* CuCrV₄O₁₂ (space group C2): r2SCAN+U and HSE06 strongest infrared line 670 cm-1, strongest infrared line's intensity 8651 km/mol, total infrared intensity 21341 km/mol, highest polar longitudinal frequency 977 cm-1
* MgFe₃Cr₈O₁₆ (space group P4̄m2): r2SCAN+U and HSE06 strongest infrared line 465 cm-1, strongest infrared line's intensity 5692 km/mol, total infrared intensity 21256 km/mol, highest polar longitudinal frequency 718 cm-1
* Mn(PF₆)₂ (space group P1̄): r2SCAN+U+rVV10 and HSE06 strongest infrared line 858 cm-1, strongest infrared line's intensity 969 km/mol, total infrared intensity 5163 km/mol, highest polar longitudinal frequency 977 cm-1
* CaSn(BO3)2 (space group R-3): DFT (r2SCAN) strongest infrared line 1241 cm-1, strongest infrared line's intensity 5432 km/mol, total infrared intensity 8212 km/mol, highest polar longitudinal frequency 1397 cm-1
* CaTiVO₅ (space group C2/c): r2SCAN+U and HSE06 strongest infrared line 19 cm-1, strongest infrared line's intensity 2042 km/mol, total infrared intensity 13673 km/mol, highest polar longitudinal frequency 884 cm-1
* CaTiGe₂O₇ (space group C2): DFT (r2SCAN) strongest infrared line 718 cm-1, strongest infrared line's intensity 1957 km/mol, total infrared intensity 11595 km/mol, highest polar longitudinal frequency 906 cm-1
* CdZnSe₂ (space group P4̄m2): r2SCAN+rVV10 and r2SCAN strongest infrared line 179 cm-1, strongest infrared line's intensity 300 km/mol, total infrared intensity 666 km/mol, highest polar longitudinal frequency 232 cm-1
* SrLaFeO₄ (space group I4mm): r2SCAN+U and HSE06 strongest infrared line 245 cm-1, strongest infrared line's intensity 2100 km/mol, total infrared intensity 6750 km/mol, highest polar longitudinal frequency 711 cm-1
* MgGa₂SiN₄ (space group I4̄2m): DFT (r2SCAN) strongest infrared line 621 cm-1, strongest infrared line's intensity 2469 km/mol, total infrared intensity 7789 km/mol, highest polar longitudinal frequency 923 cm-1
* Rb2C2O4 (space group P21/c): DFT (r2SCAN) strongest infrared line 1580 cm-1, strongest infrared line's intensity 1152 km/mol, total infrared intensity 3200 km/mol, highest polar longitudinal frequency 1640 cm-1
* Na₁₄Cd₂O₉ (space group P3̄): DFT (r2SCAN) strongest infrared line 294 cm-1, strongest infrared line's intensity 1403 km/mol, total infrared intensity 7458 km/mol, highest polar longitudinal frequency 493 cm-1
* BaBi₆O₄(PO₄)₄ (space group P1̄): DFT (r2SCAN) strongest infrared line 1030 cm-1, strongest infrared line's intensity 4767 km/mol, total infrared intensity 30933 km/mol, highest polar longitudinal frequency 1115 cm-1
* luzonite-type InGa₃P₄: DFT (r2SCAN) strongest infrared line 340 cm-1, strongest infrared line's intensity 2694 km/mol, total infrared intensity 2754 km/mol, highest polar longitudinal frequency 379 cm-1
* PdGeSeS₂ (space group C2/m): r2SCAN+rVV10 and r2SCAN strongest infrared line 352 cm-1, strongest infrared line's intensity 268 km/mol, total infrared intensity 742 km/mol, highest polar longitudinal frequency 416 cm-1
* PuBr3-type neodymium bromide: r2SCAN+rVV10 and r2SCAN strongest infrared line 132 cm-1, strongest infrared line's intensity 207 km/mol, total infrared intensity 480 km/mol, highest polar longitudinal frequency 197 cm-1
* CaLa₄Cu₆S₁₀ (space group P1̄): DFT (r2SCAN) strongest infrared line 204 cm-1, strongest infrared line's intensity 1082 km/mol, total infrared intensity 7875 km/mol, highest polar longitudinal frequency 335 cm-1